* NaPd3B (Pm-3m), (110) surface: r2SCAN work function φ 3.82 eV
* Cu6Ge(01-18) surface (R-3m): r2SCAN work function φ 4.62 eV
* Nb5Mo(310) surface (C2/m): r2SCAN work function φ 3.99 eV
* Ni2HfGe(211) surface (Fm-3m), spin polarization neglected: r2SCAN work function φ 4.28 eV